Calculated properties

| compound | symmetry | functional | remark | heat of formation [eV per atom] | expt. |
|---|---|---|---|---|---|
| VTi₂Hf₂Se₁₀ | #12 | r²SCAN+D3(BJ) | - | -1.28 | - |
| Pd₂Rb₃CsH₄ | #38 | DFT-LDA | - | -0.30 | - |
| Co₄Ca₄BC₃ | #107 | DFT-LDA | doubtful: it includes the strain energy of another functional's geometry | -0.28 | - |
| Zn₂CoHf₆ | #189 | HSE | doubtful: it includes the strain energy of another functional's geometry | -0.10 | - |
| Al₅Cu₂Co₂Ir | #12 | r²SCAN | - | -0.40 | - |
| In₄Rh₆NbTi | #139 | optB88-vdW | doubtful: it includes the strain energy of another functional's geometry | -0.42 | - |
| YScCS | R3m | HSE | doubtful: it includes the strain energy of another functional's geometry | -1.49 | - |
| TaYN₂O | #26 | r²SCAN+D3(BJ) | doubtful: it includes the strain energy of another functional's geometry | -2.25 | - |
| ZrCaGe₂O₇ | #5 | r²SCAN | - | -2.71 | - |
| Ag₄Mg₆Ba | #187 | vdW-DF3-opt1 | doubtful: it includes the strain energy of another functional's geometry | -0.22 | - |
| ZnTe | P42/mnm | GGA-PBEsol | - | -0.34 | ZnTe (F-43m): formation enthalpy -30 kcal/mol (298 K) |
| AuCs₅As₂ | #166 | AM05 | doubtful: it includes the strain energy of another functional's geometry | -0.53 | - |